Computed values

When K2SnCl2F4 [I4/mmm] is calculated with DFT-r2SCAN, the electron effective mass in the ab plane is 0.89 m_e and the me* along c is 0.49 m_e.

When Bi3AsS6 [P21/m] is calculated with r²SCAN+rVV10, the electron effective mass me* along the b direction is 0.14 m_e, the me* at 9° from the ab-plane normal is 1.0 m_e and the effective mass of electrons at an angle of 9° to the crystallographic a axis is 1.2 m_e.

We ran DFT-r2SCAN on calcium dialuminate [Pmn21] and found that its electron effective mass me* along the b direction is 0.45 m_e, its electron effective mass along a is 0.47 m_e and its me* along c is 0.48 m_e.

We ran r²SCAN+rVV10 on Tl2PtAs2S6 [P-3] and found that its electron effective mass in the ab plane is 0.72 m_e and its me* along c is 1.1 m_e.

We ran DFT-r2SCAN on CuMgV2O7 [P2/c] and found that its me* along c is 4.9 m_e and its electron effective mass me* along the b direction is 28 m_e.

We ran DFT-r2SCAN on monoclinic double perovskite Sr2SmNbO6 and found that its electron effective mass me* along the b direction is 0.78 m_e, its effective mass of electrons at an angle of 3° to the crystallographic a axis is 0.93 m_e and its me* at 3° from the ab-plane normal is 1.2 m_e.

When Al2AsS4 [P4/nnc] is calculated with DFT-r2SCAN, the electron effective mass in the ab plane is 2.1 m_e and the me* along c is 8.3 m_e.

We ran r²SCAN+U on YMnCrO6 [P-31c] and found that its electron effective mass in the ab plane is 4.4 m_e and its me* along c is 4.3 m_e.

When Na2CaCeTe4 [P2/m] is calculated with r²SCAN+rVV10, the electron effective mass me* along the b direction is 14 m_e.

We ran DFT-r2SCAN on Ag5IF4 [C2/m] and found that its effective mass of conduction electrons along a direction inclined 7° to the reciprocal lattice vector a* is 0.23 m_e, its electron effective mass me* along the b direction is 0.30 m_e and its me* at 7° from c is 0.31 m_e.

We ran r²SCAN+U on FeSc2PuO8 [Cmmm] and found that its electron effective mass me* along the b direction is 44 m_e and its electron effective mass along a is 46 m_e.

We ran r²SCAN+rVV10 on K2NaBiBr6 [P21/c] and found that its electron effective mass me* along the b direction is 0.66 m_e, its effective mass of conduction electrons along a direction inclined 25° to the reciprocal lattice vector a* is 1.3 m_e and its me* (5° from [10−1]) is 1.9 m_e.

We ran r²SCAN+rVV10 on Li2YBiTe4 [P2/m] and found that its electron effective mass me* along the b direction is 0.27 m_e, its me* at 8° from the ab-plane normal is 0.29 m_e and its effective mass of electrons at an angle of 8° to the crystallographic a axis is 0.46 m_e.

When In2GaF5 [P4/mmm] is calculated with DFT-r2SCAN, the electron effective mass in the ab plane is 0.63 m_e and the me* along c is 1.1 m_e.

We ran DFT-r2SCAN on K2PdBrF3 [Amm2] and found that its me* along c is 0.65 m_e, its electron effective mass me* along the b direction is 2.0 m_e and its electron effective mass along a is 12 m_e.

We ran DFT-r2SCAN on Ti3Sn2O10 [Cmm2] and found that its me* along c is 0.90 m_e, its electron effective mass me* along the b direction is 0.95 m_e and its electron effective mass along a is 2.5 m_e.